Calculated properties

r2SCAN predicts that Sc5P4O (I4, #79) has a lattice parameter a of 8.155 Å and a unit-cell edge length c of 5.280 Å.

PBEsol gives ordered Mg0.5Cd0.5Se0.75Te0.25 (R3m, #160) a bulk modulus of 46 GPa.

r²SCAN+D3(BJ) predicts that Pt substituting for Au (next to 2 Au, 2 In and 3 Sn) in Au4InSn2 (Pbam) (1 in 16) (remark: doubtful) has a D(E) averaged from about 0.4 eV below to about 0.4 eV above EF of 0.293 states/eV per atom.

MACE-MPA-0 (machine-learned potential) predicts that the Pb_Si defect (4-fold site) in La2Cu4ZnSi3 (C222, #21) (1-in-9 replacement) has an energy of substitution of 0.8 eV.

LDA gives Pd2Sn (P-62m) (remark: doubtful: it includes the strain energy of another functional's geometry) a formation energy of -0.5 eV/atom.

AM05 gives Sn4Si12C4Ge11P (Cm, #8) a D(E) averaged from about 0.4 eV below to about 0.4 eV above EF of 0.114 states/eV per atom.

SevenNet-l3i5 (machine-learned potential) gives V4Al3 (I4/mmm, #139) a wavenumber of the lowest-lying optical phonon at the Brillouin zone centre (negative if imaginary) of 87.16 1/cm.

HSE06 predicts that the (11-20) face of ordered In0.25Al0.75N (R3m, #160) (film thickness 4.8 Å) has an E_vac − E_VBM of 5.7 eV.

HSE06+D3(BJ) gives a 2D sheet of Zr3TaSe8 (C2/m, #12) (1-layer-thick film) (remark: doubtful: it includes the strain energy of another functional's geometry) a formation energy of -1.2 eV/atom.

HSE06 predicts that the neutral Ac_i defect in AcCuTeO6 (P312, #149) (27-atom supercell) has a max. atomic spin moment ms of 0.753 μB.

HISS gives a neutral C interstitial in HfTi3C2 (P63/mmc) (48-atom cell) (remark: doubtful: the cells may differ in a second way, such as a distortion that only some of them made, so their differences needn't come from the stated change) a D(E) averaged from about 0.4 eV below to about 0.4 eV above EF of 0.354 states/eV per atom.

r²SCAN+D4 predicts that the neutral V_Mg defect (site 1 of 3) in ordered Mg0.375Cd0.25Zn0.375S (Pm, #6) (32-atom supercell) has a net spin magnetic moment per cell of 1.999 μB and a max. atomic spin moment ms of 0.364 μB.